At the r2SCAN+rVV10 level, Ga$_4$SnSb$_2$Te [I$\bar{4}$2m, No. 121] shows an rms atomic displacement of gallium per Cartesian direction at 0 K of 0.046 Å, an rms atomic displacement of tin per Cartesian direction at 0 K of 0.040 Å, an rms atomic displacement of antimony per Cartesian direction at 0 K of 0.039 Å and an rms atomic displacement of tellurium per Cartesian direction at 0 K of 0.039 Å.

At the DFT (r2SCAN) level, CaAsP [C2, No. 5] shows an rms atomic displacement of calcium per Cartesian direction at 0 K of 0.054 Å, an rms atomic displacement of arsenic per Cartesian direction at 0 K of 0.043 Å and an rms atomic displacement of phosphorus per Cartesian direction at 0 K of 0.052 Å.

According to DFT (r2SCAN), BaAl4Sb2O12 [I4/m] has an rms atomic displacement of barium per Cartesian direction at 0 K of 0.039 Å, an rms atomic displacement of aluminum per Cartesian direction at 0 K of 0.042 Å, an rms atomic displacement of antimony per Cartesian direction at 0 K of 0.028 Å and an rms atomic displacement of oxygen per Cartesian direction at 0 K of 0.050 Å.

At the DFT (r2SCAN) level, Zn(AsF$_6$)F [Imma, No. 74] shows an rms atomic displacement of zinc per Cartesian direction at 0 K of 0.048 Å, an rms atomic displacement of arsenic per Cartesian direction at 0 K of 0.044 Å and an rms atomic displacement of fluorine per Cartesian direction at 0 K of 0.071 Å.

According to DFT (r2SCAN), BaCaGe [Pnma, No. 62] has an rms atomic displacement of barium per Cartesian direction at 0 K of 0.045 Å, an rms atomic displacement of calcium per Cartesian direction at 0 K of 0.055 Å and an rms atomic displacement of germanium per Cartesian direction at 0 K of 0.048 Å.

At the r2SCAN+rVV10 level, SmOBr (samarium oxide bromide) [P4/nmm, No. 129] shows an rms atomic displacement of samarium per Cartesian direction at 0 K of 0.033 Å, an rms atomic displacement of oxygen per Cartesian direction at 0 K of 0.053 Å and an rms atomic displacement of bromine per Cartesian direction at 0 K of 0.047 Å.

According to r2SCAN+rVV10, 2H-tungsten(IV) sulfide [P6$_3$/mmc, No. 194] has an rms atomic displacement of tungsten per Cartesian direction at 0 K of 0.027 Å and an rms atomic displacement of sulfur per Cartesian direction at 0 K of 0.043 Å.

At the r2SCAN+rVV10 level, C$_8$H$_{10}$N$_4$NiO$_6$S$_2$ [P$\bar{1}$, No. 2] shows an rms atomic displacement of nickel per Cartesian direction at 0 K of 0.048 Å, an rms atomic displacement of carbon per Cartesian direction at 0 K of 0.058 Å, an rms atomic displacement of oxygen per Cartesian direction at 0 K of 0.069 Å, an rms atomic displacement of nitrogen per Cartesian direction at 0 K of 0.062 Å, an rms atomic displacement of hydrogen per Cartesian direction at 0 K of 0.131 Å and an rms atomic displacement of sulfur per Cartesian direction at 0 K of 0.057 Å.

According to DFT (r2SCAN), Ba$_3$SrNb$_2$O$_9$ [P6$_3$/m, No. 176] has an rms atomic displacement of barium per Cartesian direction at 0 K of 0.041 Å, an rms atomic displacement of strontium per Cartesian direction at 0 K of 0.038 Å, an rms atomic displacement of niobium per Cartesian direction at 0 K of 0.035 Å and an rms atomic displacement of oxygen per Cartesian direction at 0 K of 0.067 Å.

At the r2SCAN+U level, CoIn$_2$GeO$_6$ [R3, No. 146] shows an rms atomic displacement of cobalt per Cartesian direction at 0 K of 0.040 Å, an rms atomic displacement of indium per Cartesian direction at 0 K of 0.033 Å, an rms atomic displacement of germanium per Cartesian direction at 0 K of 0.033 Å and an rms atomic displacement of oxygen per Cartesian direction at 0 K of 0.052 Å.

According to DFT (r2SCAN), Ti2ZnC [P63/mmc] has an rms atomic displacement of titanium per Cartesian direction at 0 K of 0.039 Å, an rms atomic displacement of zinc per Cartesian direction at 0 K of 0.055 Å and an rms atomic displacement of carbon per Cartesian direction at 0 K of 0.052 Å.

At the r2SCAN+rVV10 level, KAuSe$_2$ [P4/mbm, No. 127] shows an rms atomic displacement of potassium per Cartesian direction at 0 K of 0.066 Å, an rms atomic displacement of gold per Cartesian direction at 0 K of 0.036 Å and an rms atomic displacement of selenium per Cartesian direction at 0 K of 0.045 Å.

According to DFT (r2SCAN), CaTi5O11 [Pnma] has an rms atomic displacement of calcium per Cartesian direction at 0 K of 0.052 Å, an rms atomic displacement of titanium per Cartesian direction at 0 K of 0.039 Å and an rms atomic displacement of oxygen per Cartesian direction at 0 K of 0.058 Å.

According to DFT (r2SCAN), ErCo(CN)$_6$ [P6$_3$/mmc, No. 194] has an rms atomic displacement of erbium per Cartesian direction at 0 K of 0.032 Å, an rms atomic displacement of cobalt per Cartesian direction at 0 K of 0.038 Å, an rms atomic displacement of carbon per Cartesian direction at 0 K of 0.065 Å and an rms atomic displacement of nitrogen per Cartesian direction at 0 K of 0.080 Å.

According to r2SCAN+rVV10, Ba$_2$HOAt [C2/m, No. 12] has an rms atomic displacement of barium per Cartesian direction at 0 K of 0.041 Å, an rms atomic displacement of oxygen per Cartesian direction at 0 K of 0.066 Å, an rms atomic displacement of hydrogen per Cartesian direction at 0 K of 0.149 Å and an rms atomic displacement of astatine per Cartesian direction at 0 K of 0.043 Å.

According to r2SCAN+rVV10, BaP3 [C2/m] has an rms atomic displacement of barium per Cartesian direction at 0 K of 0.041 Å and an rms atomic displacement of phosphorus per Cartesian direction at 0 K of 0.053 Å.

At the r2SCAN+rVV10 level, Mn3Si2Te6 [P-31c] shows an rms atomic displacement of manganese per Cartesian direction at 0 K of 0.055 Å, an rms atomic displacement of silicon per Cartesian direction at 0 K of 0.050 Å and an rms atomic displacement of tellurium per Cartesian direction at 0 K of 0.041 Å.

According to DFT (r2SCAN), Ti$_2$GeC MAX phase has an rms atomic displacement of titanium per Cartesian direction at 0 K of 0.037 Å, an rms atomic displacement of germanium per Cartesian direction at 0 K of 0.044 Å and an rms atomic displacement of carbon per Cartesian direction at 0 K of 0.051 Å.

At the r2SCAN+rVV10 level, orthorhombic RbSrCl₃ [Pnma, orthorhombic] shows an rms atomic displacement of rubidium per Cartesian direction at 0 K of 0.062 Å, an rms atomic displacement of strontium per Cartesian direction at 0 K of 0.048 Å and an rms atomic displacement of chlorine per Cartesian direction at 0 K of 0.072 Å.

At the DFT (r2SCAN) level, Ca$_{10}$(O$_2$)(PO$_4$)$_6$ [P$\bar{3}$, No. 147] shows an rms atomic displacement of calcium per Cartesian direction at 0 K of 0.049 Å, an rms atomic displacement of phosphorus per Cartesian direction at 0 K of 0.040 Å and an rms atomic displacement of oxygen per Cartesian direction at 0 K of 0.061 Å.

According to DFT (r2SCAN), ScGa(BO$_3$)$_2$ [R$\bar{3}$, No. 148] has an rms atomic displacement of scandium per Cartesian direction at 0 K of 0.041 Å, an rms atomic displacement of gallium per Cartesian direction at 0 K of 0.036 Å, an rms atomic displacement of boron per Cartesian direction at 0 K of 0.050 Å and an rms atomic displacement of oxygen per Cartesian direction at 0 K of 0.052 Å.

At the r2SCAN+U level, Ba$_3$MnSb$_2$O$_9$ [P$\bar{3}$m1, No. 164] shows an rms atomic displacement of barium per Cartesian direction at 0 K of 0.035 Å, an rms atomic displacement of manganese per Cartesian direction at 0 K of 0.041 Å, an rms atomic displacement of antimony per Cartesian direction at 0 K of 0.028 Å and an rms atomic displacement of oxygen per Cartesian direction at 0 K of 0.061 Å.

According to r2SCAN+U, Co$_2$GeO$_3$ [P$\bar{1}$, No. 2] has an rms atomic displacement of cobalt per Cartesian direction at 0 K of 0.044 Å, an rms atomic displacement of germanium per Cartesian direction at 0 K of 0.040 Å and an rms atomic displacement of oxygen per Cartesian direction at 0 K of 0.057 Å.

According to r2SCAN+rVV10, ordered CdSe$_{0.5}$S$_{0.5}$ [I$\bar{4}$2d, No. 122] has an rms atomic displacement of cadmium per Cartesian direction at 0 K of 0.048 Å, an rms atomic displacement of selenium per Cartesian direction at 0 K of 0.046 Å and an rms atomic displacement of sulfur per Cartesian direction at 0 K of 0.054 Å.